First-principles data

C$_{6}$H$_{14}$As$_{4}$O$_{4}$Te$_{2}$ (space group P$\bar{1}$, no. 2) by rVV10 -> lowest q = 0 optical phonon frequency ν$_{opt}$ (minus sign if imaginary) 10.30 cm-1
TiMnIrSn (space group F$\bar{4}$3m, no. 216) by hybrid DFT (HSE06) -> electron band mass 3.50 m_e
Ga₄InAlCu₂La₂ (space group Pmm2, orthorhombic) by MACE-MPA-0 (machine-learned potential) -> mean atomic volume 20.3 Å³ per atom
Ni$_{3}$Ag$_{6}$Sn$_{2}$Bi (space group P3m1, no. 156) by SevenNet-l3i5 (machine-learned potential) -> lowest q = 0 optical phonon frequency ν$_{opt}$ (minus sign if imaginary) -49.38 cm-1
Cr$_{4}$FeCoAl$_{6}$ (space group Amm2, no. 38), in the FeRu$_{4}$CoAl$_{6}$ lattice by PBEsol+DMFT -> calculated band gap E$_{g}$ 0.00 eV
Zr3TiC2Sn2 (space group P3m1) by WC -> ΔH$_{f}$ -0.87 eV atom⁻¹
BaRu$_{2}$Ga$_{5}$ (space group Immm, no. 71) by DFT (PBEsol) -> DOS within ~0.2 eV of E$_{F}$ 0.605 states/eV per atom
Ti$_{4}$PbC$_{2}$Se (space group P$\bar{6}$m2, no. 187), in the Zr$_{4}$PbC$_{2}$Se lattice by DFT (r2SCAN) -> DOS within ~0.2 eV of E$_{F}$ 0.551 states/eV per atom
ScAlO3 (space group P63/mmc) by MACE-MPA-0 (machine-learned potential) (remark: doubtful: the cell is unstable against strain in DFT) -> elastic stiffness constant C$_{11}$ 208.6 GPa, elastic stiffness constant C$_{12}$ 253.1 GPa, elastic stiffness constant C$_{13}$ 58.77 GPa, elastic stiffness constant C$_{33}$ 286.8 GPa, elastic stiffness constant C$_{44}$ 70.23 GPa
WSn2 (space group Fddd) by DFT (PBEsol) -> lowest q = 0 optical phonon frequency ν$_{opt}$ (minus sign if imaginary) 73.60 cm-1
As$_{4}$S$_{3}$Te$_{3}$, atomically thin sheet by DFT (LDA) (remark: doubtful) -> E$_{vac}$ − E$_{VBM}$ 5.78 eV
MgBi$_{2}$O$_{6}$ (space group P$\bar{3}$1m, no. 162) by DFT (r2SCAN) -> theoretical density 7.714 g/cm3, avg. NN distance r$_{NN}$ 2.124 Å, cell parameter a 5.451 Å, c-axis lattice parameter 4.502 Å, average nearest-neighbor distance at the 6-coordinate Mg site 2.171 Å